First-principles data

Sn2TeS in P4/mmm, on the lattice of Pb2TeS / DFT-r2SCAN / Voigt–Reuss–Hill shear modulus: 25.49 GPa / E<sub>Hill</sub>: 61.47 GPa / elastic stiffness c11: 68.00 GPa / elastic stiffness c12: 30.62 GPa / elastic stiffness c13: 6.62 GPa / elastic stiffness c33: 89.74 GPa